DFT results

WMo8 (space group I4/mmm) by optPBE-vdW -> density of states within about 0.2 eV of the Fermi level 0.630 states/eV per atom
SrPd2InSn (space group P4/nmm), (100) surface, 7.0 Å film by TASK -> density of states within about 0.2 eV of the Fermi level 0.461 states/eV per atom
C2HfTi2 (space group R-3m) by SOGGA -> density of states within about 0.2 eV of the Fermi level 0.556 states/eV per atom
Ti2NbGe6, (001) film, about 14 Å thick ({0001} on the underlying hexagonal axes), with Zr for the outermost Ti by HISS -> density of states within about 0.2 eV of the Fermi level 0.367 states/eV per atom
Mg3Sr4Zn2, slab model of the (110) surface, about 8 Å thick (on the ordered crystal's own axes), with Cd for the outermost Zn by DFT (PBEsol) -> density of states within about 0.2 eV of the Fermi level 0.981 states/eV per atom
Ge2PtZr2 (space group P4/mbm) by HSE06 hybrid DFT -> density of states within about 0.2 eV of the Fermi level 0.396 states/eV per atom
WTiO4 (space group P21), (001) surface, 5.1 Å film by DFT (PBEsol) -> density of states within about 0.2 eV of the Fermi level 0.232 states/eV per atom
Co9Ta2W, slab model of the (0001) surface, about 12 Å thick ({111} on the underlying cubic axes) by r2SCAN meta-GGA -> density of states within about 0.2 eV of the Fermi level 1.021 states/eV per atom
In2Ga2PSb3 (space group R-3m) by TASK -> density of states within about 0.2 eV of the Fermi level 0.418 states/eV per atom
NbW2S4Te2 (space group Cm), sheet, 1 layer by BEEF-vdW -> density of states within about 0.2 eV of the Fermi level 0.406 states/eV per atom
CaGaPt2Si (space group P4/nmm), (100) surface plane, 6.2 Å film by HSE06 hybrid DFT -> density of states within about 0.2 eV of the Fermi level 0.328 states/eV per atom
TaW4Mo4 (space group I4/mmm), (100) surface, 18.9 Å film by r2SCAN+SOC -> density of states within about 0.2 eV of the Fermi level 0.647 states/eV per atom
NbPtSi (space group Pnma), (110) surface plane, 6.6 Å film by HSE06 hybrid DFT -> density of states within about 0.2 eV of the Fermi level 0.340 states/eV per atom
Pt3Rh5 (space group P4/mmm), (110) surface plane, 9.6 Å film by vdW-DF3-opt1 (remark: doubtful) -> density of states within about 0.2 eV of the Fermi level 1.770 states/eV per atom
Mg2PtSn (space group P63/mmc) by OFR2 -> density of states within about 0.2 eV of the Fermi level 0.205 states/eV per atom
Ga3Mg2Pd2 (space group C2/m), (001) surface plane, 18.6 Å film by r2SCAN meta-GGA -> density of states within about 0.2 eV of the Fermi level 0.320 states/eV per atom